According to LC-ωPBE, Tm2S3 (Ia-3) (on the r2SCAN structure) (remark: 4f levels left out) has a calculated bandgap energy of 8.1 eV. Experiment gives Tm2S3 (cubic) a band gap of 2.43 eV. At the G₀W₀@r2SCAN level, KPb₂Cl₅ (P2₁/c, no. 14) (geometry optimized at the r²SCAN+rVV10 level) (remark: it relaxed far from the starting structure) shows a calculated bandgap energy of 5.6 eV. Experimentally, KPb2Cl5 (P21/c) has a band gap of 4.79 eV (monoclinic). At the HSE06, corrected for spin-orbit coupling level, filled skutterudite CeRu₄Sb₁₂ shows a calculated bandgap energy of 0.0 eV. As measured, CeRu4Sb12 (Im-3) has an optical gap of 0.05 eV (charge hybridization gap, metallic conduction, low temperature, optical conductivity). At the QSGW with the vertex level, rock-salt YN (Fm-3m) (on the r2SCAN structure) shows a calculated bandgap energy of 1.6 eV. Measurements on YN (Fm-3m) find a band gap of 1.5 eV.